| Crystal | Symmetry | Case | Theory | Remark | Result |
|---|---|---|---|---|---|
| alpha-quartz SiO₂ | No. 154 | B_Si center, +1 charge state, S = 1, near-C2 symmetry | PBEsol on HSE06 geometries | a lower, rearranged state exists; HSE06, which gave the structure, may spread the hole too far | total spin-up minus spin-down population of the B atoms -0.02 electrons; total spin-up minus spin-down population of the O atoms 2.03 electrons; total spin-up minus spin-down population of the Si atoms -0.01 electrons |
| beta-Si₃N₄ | - | B_Si center, charge state 0, total spin 1/2, point group approx. Cs | HSE | - | total spin-up minus spin-down population of the B atoms -0.01 electrons; total spin-up minus spin-down population of the N atoms 1.01 electrons; total spin-up minus spin-down population of the Si atoms 0.00 electrons |
| diamond-cubic Ge | Fd-3m | B on Ge's site next to a vacancy of Ge, at the measured lattice, charge 0, spin 1/2, about Cs symmetry | HSE | sensitive to the k-mesh | total spin-up minus spin-down population of the B atoms 0.00 electrons; total spin-up minus spin-down population of the Ge atoms 1.00 electrons |
| sinoite (Si₂N₂O) | - | V_O–B_Si pair, q = 0, S = 1/2, approximately C1 symmetry | PBEsol on HSE06 geometries | - | total spin-up minus spin-down population of the B atoms 0.03 electrons; total spin-up minus spin-down population of the N atoms 0.28 electrons; total spin-up minus spin-down population of the O atoms 0.03 electrons; total spin-up minus spin-down population of the Si atoms 0.66 electrons |
| wurtzite GaN | P63mc | B on Ga's site next to a vacancy of Ga, charge -2, spin 1/2, about C1 symmetry | PBEsol on HSE06 geometries | - | total spin-up minus spin-down population of the B atoms -0.01 electrons; total spin-up minus spin-down population of the Ga atoms 0.01 electrons; total spin-up minus spin-down population of the N atoms 0.99 electrons |
| zinc-blende BN | - | V_N–V_B pair, +2 charge state, spin-1, near-C_3v symmetry | DD-PBE0 on HSE06 geometries | - | total spin-up minus spin-down population of the B atoms -0.03 electrons; total spin-up minus spin-down population of the N atoms 2.03 electrons |
| 4H-SiC | - | Bᵢ center, 4H, q = +2, S = 1/2, approx. C_3v | DD-PBE0 on HSE06 geometries | - | total spin-up minus spin-down population of the B atoms 0.41 electrons; total spin-up minus spin-down population of the C atoms 0.32 electrons; total spin-up minus spin-down population of the Si atoms 0.26 electrons |